Computed values

Q: What does DD-PBE0 on HSE06 geometries give for H_{i}-Sc_{Hf} in ordered Hf0.5Zr0.5O2 (Pc, No. 7) (polar orthorhombic phase, Hf and Zr in alternate (001) planes, charge -1, spin 1/2, about C1 symmetry, nucleus: Zr with 7 O at 2.05 to 2.25 Å, 3.54 Å from the atom with the most spin) (remark: not checked against measurements; this charge is never the stable one)?
A: The quadrupole coupling eQVzz/h of ⁹¹Zr is -21.1 MHz.